Calculated properties

| Formula | Space group | Theory | Result |
|---|---|---|---|
| Fe2Rb3H9 | P63/mmc | r2SCAN meta-GGA | volume per atom 15.3 A^3/atom |
| GaHgSeBr | P3m1 | r²SCAN+rVV10 | 5d orbital population per Hg atom (occupied states) 10; Hg 5d-band center vs. VBM (occupied states) -4.81 eV; 4s orbital population per Ga atom (occupied states) 1.0; Ga 4s-band center vs. VBM (occupied states) -7.85 eV; 4p orbital population per Ga atom (occupied states) 1.7; 4p orbital population per Se atom (occupied states) 4.4 |